[r²SCAN with HSE06 band edges] ordered In0.25Al0.75P (No. 215), Ag(In) defect, chemically ordered alloy: maximum stable charge state = 1 e, lowest stable defect charge state = -2 e
[DD-RSH-CAM] Al2SbAs (P-4m2), K on Al's site, an ordered alloy (remark: a further charge may be stable): maximum stable charge state = 1 e, lowest stable defect charge state = -2 e
[r²SCAN with HSE06 band edges] cubic zinc sulfide, H(i) defect: maximum stable charge state = 1 e, lowest stable defect charge state = -1 e
[HSE06] trigonal tellurium, Co(i) defect (remark: a lower state may be missing; a further charge may be stable; this method missed its lab check): maximum stable charge state = 1 e, lowest stable defect charge state = 0.00 e
[r²SCAN+rVV10 with HSE06 band edges] ordered Ga0.5Al0.5Sb (No. 115), B(i) defect, chemically ordered alloy (remark: a lower state may be missing; the guest may have taken a host atom's site; a further charge may be stable): maximum stable charge state = 1 e
[HSE06] MgZnSe2 (P-4m2), K on Zn's site, an ordered alloy (remark: a lower state may be missing; a further charge may be stable; not checked against measurements): maximum stable charge state = 1 e, lowest stable defect charge state = -1 e
[r²SCAN with HSE06 band edges] ordered Ga0.75Al0.25P (No. 215), S(P) defect, chemically ordered alloy (remark: a further charge may be stable; this method missed its lab check): maximum stable charge state = 1 e, lowest stable defect charge state = 0.00 e
[HSE06] ordered ZnSe0.25S0.75 (No. 215), Cu(i) defect, chemically ordered alloy (remark: a lower state may be missing; this method missed its lab check): maximum stable charge state = 1 e, lowest stable defect charge state = 0.00 e
[r²SCAN with HSE06 band edges] Al8SbAs7 (F-43m), Sr on Al's site, an ordered alloy, on the 16e site with 4 As neighbours at a mean 2.48 Å (remark: a further charge may be stable; this method missed its lab check): maximum stable charge state = 0.00 e, lowest stable defect charge state = -1 e
[HSE06] MgZn7Se8 (F-43m), interstitial Pt, an ordered alloy (remark: a lower state may be missing; a charge may not be stable; this method missed its lab check): maximum stable charge state = 2 e
[r²SCAN with HSE06 band edges] wurtzite beryllium oxide, Nb(Be) defect: maximum stable charge state = 3 e, lowest stable defect charge state = -4 e
[dielectric-dependent range-separated hybrid r²SCAN] adsorbed Cl atom on suspended monolayer WS2 (2H phase) under 2% biaxial compression: highest stable charge state = 1 e, lowest thermodynamically stable charge state = -1 e
[r²SCAN+rVV10 with HSE06 band edges] ordered Mg0.75Cd0.25Te (No. 215), Pd(i) defect, chemically ordered alloy (remark: a lower state may be missing): maximum stable charge state = 1 e, lowest stable defect charge state = 0.00 e
[r²SCAN with HSE06 band edges] Aurivillius-phase strontium bismuth tantalate (No. 36), Sn(Ta) defect (remark: this method missed its lab check): maximum stable charge state = 1 e, lowest stable defect charge state = -1 e
[HSE06] monoclinic arsenic triselenide (No. 14), Li(As) defect, 4e Wyckoff site, 3 Se neighbours, mean distance 2.42 Å: maximum stable charge state = 2 e, lowest stable defect charge state = -2 e
[r²SCAN with HSE06 band edges] InAlP2 (P-4m2), interstitial Pt (remark: a lower state may be missing; a charge may not be stable): maximum stable charge state = 2 e
[r²SCAN+rVV10 with HSE06 band edges] rhombohedral Bi2Te3 (R-3m), Ag on Bi's site (remark: a further charge may be stable; this method missed its lab check): maximum stable charge state = 0.00 e, lowest stable defect charge state = -2 e
[r²SCAN with HSE06 band edges] cuprite cuprous oxide, Pb(Cu) defect: maximum stable charge state = 1 e, lowest stable defect charge state = -1 e
[DD-RSH-CAM] c-boron nitride, Bi(B) defect: maximum stable charge state = 2 e, lowest stable defect charge state = 0.00 e
[DD-RSH-CAM] YAG (YAG) (No. 230), Rh(Al) defect, 16a site, CN = 6 (O), d_avg = 1.92 Å (remark: the carriers may be the host's own; a charge may not be stable; a further charge may be stable): maximum stable charge state = 4 e
[r²SCAN with HSE06 band edges] HfSiO4 (I41/amd), interstitial Au (remark: a further charge may be stable; a lower state may be missing; the carriers may be the host's own): maximum stable charge state = 3 e, lowest stable defect charge state = -1 e
[r²SCAN+rVV10 with HSE06 band edges] rock-salt lead selenide (No. 225), P(Se) defect (remark: this method missed its lab check): maximum stable charge state = 0.00 e, lowest stable defect charge state = -1 e
[HSE06] InAl3As4 (P-43m), Si on Al's site, an ordered alloy (remark: a further charge may be stable; this method missed its lab check): maximum stable charge state = 1 e, lowest stable defect charge state = -1 e
[r²SCAN with HSE06 band edges] hexagonal La2O3 (P-3m1), Be on La's site (remark: a further charge may be stable; this method missed its lab check): maximum stable charge state = 2 e, lowest stable defect charge state = -1 e